Calculated properties

PBEsol ΔSCF on r2SCAN+rVV10 geometries run on monoclinic HfO2(-111) hydroxylated to 2.3 bridged and 2.3 terminal OH groups/nm², C atom (bonded to H and 2 C; one of 3 alike) of intact adsorbed pyridine, coverage 0.76 per nm² (remark: its lab check passed, but had no case like this) finished: C 1s binding energy (referenced to the vacuum level of the adsorbate-free surface, calibrated to one measured line) = 290.81 eV